Simulation summary

LAK gives V$_{4}$Mo$_{3}$Mn (space group P4/mmm, #123) a density of states within about 0.2 eV of the Fermi energy of 0.579 states/eV per atom.
DFT (PBEsol) gives Mg$_{3}$Sc$_{2}$O$_{6}$ (space group R3m, #160) (remark: without LO-TO splitting) a highest Γ-point phonon frequency of 683 cm^-1.
DFT (r2SCAN) predicts that Sr$_{4}$N$_{2}$FI (space group R-3m, #166) has a conduction-band effective mass of 0.35 m_0.
hybrid DFT (HSE06) predicts that MnPt$_{3}$Se$_{8}$ (space group C2/m, #12) has a largest local spin magnetic moment μ$_{spin}$ of 3.873 μ_B.